Computed values

## bond cleavage in CH3CH2I* yielding C2H5* and I* on the (110) facet of Mo after preadsorption of 2.3 C5H4Et per nm², slab cell with a surface area of 1.75 nm²
rev-vdW-DF2 results
remark: this method missed its lab check on clean surfaces' barriers; the barrier may be too high, as the path starts above the reactants' lowest state; the barrier may be too low, as DFT didn't follow the whole path; any barrier to entering the layer is left out
saddle-point energy with respect to the gaseous reactant: -0.38 eV